Simulation summary

With HSE, we obtain for a neutral Al-on-P antisite in Al4PAs3 (Pm) (32-atom cell, from the pure elements) a formation energy of 4.40 eV. Calculations on the neutral Va_Nb defect (site 1 of 5) in tetragonal Nb14SnTa (P4/mmm) (32 atoms per supercell, pure elements as reference) with r²SCAN yield a formation energy of 2.69 eV. Calculations on the neutral Va_Rh defect in tetragonal GeRh2SiSr2 (P4mm) (24 atoms per supercell, pure elements as reference) with r2SCAN+rVV10 yield a formation energy of 2.66 eV. With revTPSS, we obtain for the neutral Mg_Ca defect (site 2 of 2) in tetragonal Ca3MgO4 (P4/mmm) (32 atoms per supercell, pure elements as reference) (remark: doubtful: it includes the strain energy of another functional's geometry) a formation energy of 0.71 eV.